Simulation summary

La4YIn5 (P4/mmm, No. 123)
functional: r2SCAN
formation energy per atom: -0.64 eV/atom

Y6Mg23Bi (Fm-3m, No. 225)
functional: r2SCAN
formation energy per atom: -0.15 eV/atom

Zr4Ti3 (P63/m, No. 176)
functional: r2SCAN
formation energy per atom: 0.05 eV/atom

BaCaSe2 (P4/nmm, No. 129)
functional: r²SCAN+rVV10
formation energy per atom: -2.29 eV/atom

YAu6Si2 (P4/mmm, No. 123)
functional: r2SCAN
formation energy per atom: -0.36 eV/atom

C4H4N2 (Pna21, No. 33)
functional: r²SCAN+rVV10
formation energy per atom: 0.04 eV/atom

TiCrAlC (P-3m1)
functional: r2SCAN
formation energy per atom: -0.43 eV/atom

HfPd6Zn (P4/mmm, No. 123)
functional: r2SCAN
formation energy per atom: -0.63 eV/atom

C8H16CuN4O2 (P-1, No. 2)
functional: r²SCAN+rVV10
formation energy per atom: -0.22 eV/atom

Rb2Cu2PuTe4 (C2/m)
functional: r²SCAN+rVV10
formation energy per atom: -0.92 eV/atom

CaIn2Te4 (Cccm)
functional: r²SCAN+rVV10
formation energy per atom: -0.82 eV/atom

MnZrV2O6 (P1, No. 1)
functional: r²SCAN+U
formation energy per atom: -2.76 eV/atom

Cs2NaPuBr6 (Fm-3m, No. 225)
functional: r²SCAN+rVV10
formation energy per atom: -2.00 eV/atom

CdIrBr6 (C2/m, No. 12)
functional: r²SCAN+rVV10
formation energy per atom: -0.49 eV/atom

Li2MgUTe4 (P2/m, No. 10)
functional: r²SCAN+rVV10
formation energy per atom: -1.05 eV/atom

K3Ag2NiF9 (P-3m1, No. 164)
functional: r²SCAN+U
formation energy per atom: -2.25 eV/atom

Y2InGa3 (Fmmm, No. 69)
functional: r2SCAN
formation energy per atom: -0.66 eV/atom

Sr3GeS4 (Pmm2, No. 25)
functional: r²SCAN+rVV10
formation energy per atom: -1.88 eV/atom

HgInTeI (P3m1)
functional: r²SCAN+rVV10
formation energy per atom: -0.37 eV/atom

C9H9NO2 (P-1)
functional: r²SCAN+rVV10
formation energy per atom: -0.23 eV/atom

Sr2Pd3AuSn4 (P-4m2, No. 115)
functional: r2SCAN
formation energy per atom: -0.70 eV/atom

RaSrS2 (R-3m)
functional: r²SCAN+rVV10
formation energy per atom: -2.36 eV/atom

Cs2CuBr3Cl (Immm)
functional: r²SCAN+rVV10
formation energy per atom: -1.45 eV/atom

MnN2O2 (P21/m, No. 11)
functional: r²SCAN+rVV10
formation energy per atom: -1.17 eV/atom

Ba3Y2TcO9 (P-3m1, No. 164)
functional: r2SCAN
formation energy per atom: -2.99 eV/atom

Ba2ScV3O11 (P21/c, No. 14)
functional: r2SCAN
formation energy per atom: -3.07 eV/atom

Ba2CdAsP (Cmc21, No. 36)
functional: r²SCAN+rVV10
formation energy per atom: -1.13 eV/atom

C15H19IN2O4S2 (P1, No. 1)
functional: r²SCAN+rVV10
formation energy per atom: -0.23 eV/atom

Ba5In4Ga (P4/mmm)
functional: r2SCAN
formation energy per atom: -0.49 eV/atom

ScMn3C (Pm-3m, No. 221)
functional: r2SCAN
formation energy per atom: -0.10 eV/atom

CuCo4InSe8 (F-43m, No. 216)
functional: r2SCAN
formation energy per atom: -0.38 eV/atom

NpFe2Ge2 (C2/m, No. 12)
functional: r2SCAN
formation energy per atom: -0.34 eV/atom